| Formula | Case | Theory | Remark | Thermochemical threshold Eth(0 K) [eV] |
|---|---|---|---|---|
| gas-phase electron-impact dissociative ionization SiHBrI + e⁻ → I⁺ + SiHBr + 2e⁻ | - | r²SCAN-D4//ωB97X-D3(BJ) | not checked against measurements | 12.61 |
| gas-phase dissociative electron attachment e⁻ + Mo(OMe)4 → Mo(OMe)3⁻ + OCH3 | - | B2GP-PLYP-D3(BJ)//ωB97X-D3(BJ) | not checked against measurements; a ground state's spin is unsure | 2.93 |
| gas-phase dissociative ionization e⁻ + ZnCl(dmae) → ZnCl + dmae⁺ (rearranged) + 2 e⁻ | dmae: 2-dimethylaminoethoxo | ωB97M-V//ωB97X-D3(BJ) | not checked against measurements | 9.07 |
| gas-phase ion-pair formation e⁻ + GeCl(NMe2) → Ge(NMe2)⁺ + Cl⁻ + e⁻ | - | PBE0-D3(BJ)//ωB97X-D3(BJ) | not checked against measurements | 7.17 |
| the gas-phase dissociative ionization e⁻ + MoF3 → MoF2 + F⁺ + 2 e⁻ | - | r²SCAN-D4//ωB97X-D3(BJ) | not checked against measurements | 23.00 |
| the gas-phase dissociative ionization e⁻ + HNEt2 → CH3CH2NHCH2CH2⁺ (rearranged) + H + 2 e⁻ | parent molecule: diethylamine | CCSD(T)//ωB97X-D3(BJ) | - | 9.08 |
| gas-phase ion-pair formation e⁻ + Sr(C5Me5) → Sr⁺ + C5Me5⁻ + e⁻ | - | ωB97M-V//ωB97X-D3(BJ) | not checked against measurements | 6.95 |
| the gas-phase dissociative ionization e⁻ + Sb(CF3)3 → Sb(CF3)2 + CF3⁺ + 2 e⁻ | - | ωB97M-V//ωB97X-D3(BJ) | not checked against measurements | 11.28 |
| Ga(NH2)2⁻ + H dissociation channel of electron attachment to an isolated GaH(NH2)2 molecule | - | ωB97M-V//ωB97X-D3(BJ) | not checked against measurements | 2.09 |
| the gas-phase dissociative electron attachment e⁻ + SiH2(AsH3) → SiH(AsH3) + H⁻ | - | B2GP-PLYP-D3(BJ)//ωB97X-D3(BJ) | not checked against measurements | 2.63 |
| the gas-phase dissociative ionization e⁻ + Rh(allyl)(CO) → Rh(allyl) + CO⁺ + 2 e⁻ | - | r²SCAN-D4//ωB97X-D3(BJ) | not checked against measurements | 16.17 |
| the gas-phase dissociative electron attachment e⁻ + B(SiCl3)Cl2 → B(SiCl3)Cl⁻ + Cl | - | r²SCAN-D4//ωB97X-D3(BJ) | not checked against measurements; a ground state's spin is unsure | 3.00 |
| gas-phase dissociative ionization e⁻ + HiPr-amd → CH3CHNC(CH3)NHCH(CH3)2 + CH3⁺ + 2 e⁻ | parent molecule: N,N'-diisopropylacetamidine | B2GP-PLYP-D3(BJ)//ωB97X-D3(BJ) | this method's mean absolute error is over its lab check's limit | 12.91 |
| gas-phase ion-pair formation e⁻ + GeMe3(acac) → GeMe2(acac)⁺ + CH3⁻ + e⁻ | acac: acetylacetonato | PBE0-D3(BJ)//ωB97X-D3(BJ) | not checked against measurements | 7.52 |
| gas-phase ion-pair formation e⁻ + ZnCl(acac) → Zn(acac)⁺ + Cl⁻ + e⁻ | acac: acetylacetonato | B2GP-PLYP-D3(BJ)//ωB97X-D3(BJ) | not checked against measurements | 7.83 |
| SnF⁻ + I dissociation channel of electron attachment to an isolated SnFI molecule | - | PBE0-D3(BJ)//ωB97X-D3(BJ) | not checked against measurements | 1.69 |
| dissociative electron capture by gaseous IrClBr3 to give IrClBr2 + Br⁻ | - | ωB97M-V//ωB97X-D3(BJ) | not checked against measurements; a ground state's spin is unsure | -1.61 |
| gas-phase dissociative ionization e⁻ + AlMe2F → AlMeF + CH3⁺ + 2 e⁻ | - | PBE0-D3(BJ)//ωB97X-D3(BJ) | not checked against measurements | 13.40 |
| gas-phase dissociative electron attachment e⁻ + SiMe3(OEt) → SiMe3⁻ + OEt | - | r²SCAN-D4//ωB97X-D3(BJ) | not checked against measurements; a structure keeps a stray imaginary mode | 4.00 |
| dissociative electron capture by gaseous CuHCl to give CuCl + H⁻ | - | ωB97M-V//ωB97X-D3(BJ) | not checked against measurements | 0.71 |
| gas-phase dissociative electron attachment e⁻ + LaCl2(NHMe) → LaCl2 + NHMe⁻ | - | PBE0-D3(BJ)//ωB97X-D3(BJ) | not checked against measurements | 3.52 |
| gas-phase dissociative electron attachment e⁻ + 4-MeOC6H4NH2 → C7H7O (SMILES COc1cc[c]cc1) + NH2⁻ | parent molecule: 4-methoxyaniline | PBE0-D3(BJ)//ωB97X-D3(BJ) | not checked against measurements | 3.85 |
| dissociative attachment (e + SnO → Sn + O⁻, gas phase) | - | r²SCAN-D4//ωB97X-D3(BJ) | not checked against measurements; an atom's spin-orbit lowering may be too small | 3.95 |
| the gas-phase dissociative electron attachment e⁻ + SbI → Sb⁻ + I | - | PBE0-D3(BJ)//ωB97X-D3(BJ) | not checked against measurements | 1.13 |